Computed values

PtPd4Ti (C2/m, monoclinic) by r²SCAN => mean Bader charge (Ti) 1.61 e, mean Bader charge (Pd) -0.27 e, mean Bader charge (Pt) -0.51 e
AlLiO2 (I4_1/amd, tetragonal) by r2SCAN shifted to the HSE06 gap => refractive index at long wavelengths 1.69, electronic permittivity 2.86, refractive index at 589 nm 1.70, birefringence at long wavelengths 0.014, birefringence at 589 nm 0.014, Abbe number 88 [measured: AlLiO2 (phase not stated): refractive index = 1.6223 (at 589 nm, middle principal value)]
InIrMg2 (P4/mmm, tetragonal) by r²SCAN => formation energy -0.31 eV per atom
HfKPS5 (C2/m, monoclinic) by r2SCAN+rVV10 => electron mass (along b) 0.50 m_e, electron mass (at 7° from a) 4.4 m_e, electron mass (at 7° from the normal to the ab plane) 12 m_e
Ga4PtSc5 (P4/mmm, tetragonal) by r²SCAN => states at the Fermi level 0.36 per eV per atom
C9H10N2OS (P2_1, monoclinic) by HSE06 => calculated least direct gap 3.60 eV, calculated band gap with spin-orbit coupling 3.60 eV
ZrSc2O (Cmmm, orthorhombic) by r²SCAN => field gradient Vzz (Sc) 2.97 ×10²¹ V/m², field gradient's asymmetry (Sc) 0.91, quadrupole coupling size (Sc) 15.8 MHz, highest NQR line (Sc) 3.08 MHz, field gradient Vzz (O) 4.08 ×10²¹ V/m², field gradient's asymmetry (O) 0.56
Co2CsP6O18 (C2/m, monoclinic) by HSE06 => sizes of the largest moments within atomic spheres (Co) 2.95 μB
Ti3Mn2Rh (P4/mmm) by r²SCAN => unscreened plasma energy of free electrons 3.94 eV, least unscreened plasma energy over polarisations 3.28 eV, lowest plasmon 10.26 eV, sunlight absorbed by an opaque piece 42 %, daylight through a 10 nm film 18 %, width of hyperbolic range 0.00 eV
CoSbS (Pca2_1, orthorhombic) by HSE06 => calculated band gap 1.32 eV [measured: CoSbS (phase not stated): band gap = 0.69 eV (from high-temperature resistivity, resistivity Arrhenius fit)]
Mn2Ti3SbP6O24 (R3, rhombohedral) by r2SCAN+U => electrons per atom (filled shells, Mn 3d) 5.1, band centre from the valence band top (filled shells, Mn 3d) -3.70 eV, electrons per atom (filled shells, Ti 3d) 1.9, band centre from the valence band top (filled shells, Ti 3d) -5.29 eV, electrons per atom (filled shells, Sb 5s) 1.8, band centre from the valence band top (filled shells, Sb 5s) -6.67 eV
SrAsS3 (P1, triclinic) by r2SCAN+rVV10 => mean Bader charge (Sr) 1.57 e, mean Bader charge (As) 0.98 e, mean Bader charge (S) -0.85 e
Co9MgSc2 (R-3m, rhombohedral) by r²SCAN => net magnetic moment 1.12 μB per atom
VTl2KSe4 (I-42m, tetragonal) by r2SCAN + spin-orbit coupling => valence spin splitting 8 meV, valence spin splitting coefficient α 0.34 eV Å, conduction spin splitting 18 meV, conduction spin splitting coefficient α 0.19 eV Å
C16H12MnN2O4 (P-1) by r2SCAN+rVV10 => largest spin moment within a sphere 4.14 μB
CmI3 (R-3, rhombohedral) by HSE06 => calculated least direct gap 4.05 eV, calculated band gap with spin-orbit coupling 3.19 eV
Al5NiSc (P4/mmm, tetragonal) by r²SCAN => mean Bader basin volume (Sc) 11.3 Å³, mean Bader basin volume (Ni) 28.9 Å³, mean Bader basin volume (Al) 14.4 Å³
TiGeO3 (I4/m, tetragonal) by r2SCAN+U+rVV10 shifted to the HSE06 gap => refractive index at 589 nm (across c) 2.33, refractive index at 589 nm (along c) 2.35
Mo2Ta2O11 (R-3m, rhombohedral) by HSE06 => calculated band gap 4.06 eV
Cd2MgS3 (Cmc2_1, orthorhombic) by HSE06 => calculated least direct gap 2.94 eV, calculated band gap with spin-orbit coupling 2.92 eV
SnNpKCl6 (P-31c, trigonal) by r2SCAN+U => magnetisation 0.15 T
CrCoPt2 (P4/mmm) by r²SCAN => absorption of a small sphere in water (400 to 700 nm) 9.8 μm²/μm³, absorption of a small sphere in water (700 to 1350 nm) 3.0 μm²/μm³
Ag3La4 (I4/mmm, tetragonal) by r²SCAN (remark: metallic, and in good metals electrons carry most of the heat) => bulk over shear modulus 2.11, longitudinal sound speed 2.93 km/s, transverse sound speed 1.58 km/s, mean sound speed 1.76 km/s, Debye temperature 170 K, minimum lattice thermal conductivity 0.35 W/(m K)
GaCuIrV (F-43m, cubic) by r²SCAN => electrons per atom (filled shells, Ga 4s) 1.2, band centre from the valence band top (filled shells, Ga 4s) -7.99 eV, electrons per atom (filled shells, Ga 4p) 2.7, band centre from the valence band top (filled shells, Ga 4p) -4.16 eV